r2SCAN run on hexagonal GeHf3N2 (P63/mmc) finished: real relative permittivity (n² − k²) at 633 nm = -16, ε″(633 nm) = 35
r2SCAN run on trigonal Au6Ca2Ga (P-3m1) finished: real relative permittivity (n² − k²) at 633 nm = -17, ε″(633 nm) = 15
r2SCAN run on cubic CuHfIrMg (F-43m) finished: real relative permittivity (n² − k²) at 633 nm = -0.12, ε″(633 nm) = 9.6
r2SCAN run on monoclinic Ag5BiS5 (C2/m) finished: real relative permittivity (n² − k²) at 633 nm = 5.4, ε″(633 nm) = 4.4
r2SCAN run on NiIrSn2 (P-3m1) finished: real relative permittivity (n² − k²) at 633 nm = -8.2, ε″(633 nm) = 14
r2SCAN run on orthorhombic CaLaZn4 (Immm) finished: real relative permittivity (n² − k²) at 633 nm = -10, ε″(633 nm) = 10
r2SCAN+U run on Mn2Cm2O7 (Fd-3m) finished: real relative permittivity (n² − k²) at 633 nm = 6.2, ε″(633 nm) = 4.4
r2SCAN run on rhombohedral Ag8AlCa3 (R3m) finished: real relative permittivity (n² − k²) at 633 nm = -14, ε″(633 nm) = 10
r2SCAN run on monoclinic Bi2Pd4Pt (C2/m) finished: real relative permittivity (n² − k²) at 633 nm = -5.6, ε″(633 nm) = 21
r2SCAN run on orthorhombic AlPtSr (Pnma) finished: real relative permittivity (n² − k²) at 633 nm = -3.1, ε″(633 nm) = 12
r2SCAN run on Ba2Ag2Au4Al (I4/mmm) finished: real relative permittivity (n² − k²) at 633 nm = -6.4, ε″(633 nm) = 12
r2SCAN run on tetragonal CaGa2Pd4 (P42/mnm) finished: real relative permittivity (n² − k²) at 633 nm = -7.6, ε″(633 nm) = 17
r2SCAN run on monoclinic IrRu5 (Cm) finished: real relative permittivity (n² − k²) at 633 nm = 9.2, ε″(633 nm) = 53
r2SCAN run on orthorhombic PtSiTb (Pnma) finished: real relative permittivity (n² − k²) at 633 nm = 1.3, ε″(633 nm) = 15
r2SCAN run on tetragonal Al6MoZr (P4/mmm) finished: real relative permittivity (n² − k²) at 633 nm = 8.4, ε″(633 nm) = 24
r2SCAN+rVV10 run on Y8Si3PTe4 (R-3m) finished: real relative permittivity (n² − k²) at 633 nm = 6.4, ε″(633 nm) = 11